DFT results

Within r2SCAN meta-GGA, CoFe2Pd3 (space group P2/m) is found to have a mean Pd-site bond distance (CN = 12) of 2.679 Å.
Ti2Pd3 (space group C2/m) was studied in r2SCAN meta-GGA, where its mean Pd-site bond distance (CN = 12) equals 2.787 Å.